DFT results

At the PBEsol level, Zn2La2PSbO2 (#99) (+3% uniaxial strain along [100], other dimensions held) (remark: doubtful) shows a lowest zone-centre optic mode frequency (negative when imaginary) of 53.64 1/cm.
At the PBEsol level, AuBaSi3 (#107) shows a lowest zone-centre optic mode frequency (negative when imaginary) of 102.8 1/cm, an ab-plane electron-phonon resistivity at 300 K of 11.74 μΩ cm, a phonon-induced electrical resistivity in the c direction at 300 K of 56.57 μΩ cm, a λ of 0.343 and an electronic MFP λ_e (T = 300 K) of 12.02 nm.